{"formula": "monoclinic HfO2", "case": "Ti_i migration, path: the lowest for long-range travel along one line, charge +2", "xc": "DFT-PBEsol", "remark": "a change of spin could lower the barrier; not checked against measurements", "lowest principal component of the activation elastic dipole tensor, transition state minus the orientation average of the ground state (positive if the crystal expands) [eV]": 0.1, "intermediate principal value of the saddle-point elastic dipole tensor relative to the orientation-averaged ground state (positive = expansive) [eV]": 12.4, "largest eigenvalue of ΔPij = Pij(saddle) − ⟨Pij(ground state)⟩ averaged over orientations (positive for lattice expansion) [eV]": 26.3}
{"formula": "α-Al2O3", "sg": "R-3c, No. 167", "case": "P_i migration, path: the lowest for long-range travel, charge -1", "xc": "hybrid DFT (HSE06)", "remark": "a rival form or path lies close; not checked against measurements", "lowest principal component of the activation elastic dipole tensor, transition state minus the orientation average of the ground state (positive if the crystal expands) [eV]": -0.9, "intermediate principal value of the saddle-point elastic dipole tensor relative to the orientation-averaged ground state (positive = expansive) [eV]": 5.4, "largest eigenvalue of ΔPij = Pij(saddle) − ⟨Pij(ground state)⟩ averaged over orientations (positive for lattice expansion) [eV]": 24.0}
{"formula": "diamond cubic Si", "sg": "Fd-3m", "case": "Ag migration by the interstitial mechanism, path: the lowest for long-range travel, charge +1", "xc": "hybrid DFT (HSE06)", "remark": "the same calculation in r2SCAN missed its lab check", "lowest principal component of the activation elastic dipole tensor, transition state minus the orientation average of the ground state (positive if the crystal expands) [eV]": -1.5, "intermediate principal value of the saddle-point elastic dipole tensor relative to the orientation-averaged ground state (positive = expansive) [eV]": 3.9, "largest eigenvalue of ΔPij = Pij(saddle) − ⟨Pij(ground state)⟩ averaged over orientations (positive for lattice expansion) [eV]": 3.9}
{"formula": "GaN (gallium nitride)", "case": "V_Ga-mediated Be_Ga diffusion, path: the lowest for long-range travel within one plane, charge -4", "xc": "DFT-PBEsol", "remark": "the pair may not be bound; a rival form or path lies close; not checked against measurements", "lowest principal component of the activation elastic dipole tensor, transition state minus the orientation average of the ground state (positive if the crystal expands) [eV]": 3.5, "intermediate principal value of the saddle-point elastic dipole tensor relative to the orientation-averaged ground state (positive = expansive) [eV]": 7.6, "largest eigenvalue of ΔPij = Pij(saddle) − ⟨Pij(ground state)⟩ averaged over orientations (positive for lattice expansion) [eV]": 10.2}